DFT results

an independent-particle absorption spectrum (r²SCAN, shifted to HSE06's gap) predicts that hexagonal K3MgTiBr9 (potassium magnesium titanium bromide) (space group P63) has a calculated optical absorption edge minus bandgap of 0.14 eV, a birefringence at 589 nm of 0.002 and a refractive index at 589 nm of 2.00.

an independent-particle absorption spectrum (r²SCAN, shifted to HSE06's gap) gives hexagonal NaNbO2 (sodium niobium oxide) (space group P63/mmc) a calculated optical absorption edge minus bandgap of 0.11 eV, a birefringence at 589 nm of 1.365 and a refractive index at 589 nm of 3.06.

an independent-particle absorption spectrum (r²SCAN+rVV10, shifted to HSE06's gap) gives rhombohedral InSe a calculated optical absorption edge minus bandgap of 0.10 eV, a birefringence at 589 nm of 0.102 and a refractive index at 589 nm of 3.00.

an independent-particle absorption spectrum (r²SCAN+D4, shifted to HSE06's gap) gives GeS (space group C2/m) a calculated optical absorption edge minus bandgap of 0.63 eV, a birefringence at 589 nm of 0.972 and a refractive index at 589 nm of 3.23. Experimentally, GeS (Pnma) has a refractive index of 3.5 (single crystal, 298 K, zero-frequency limit, electronic part only).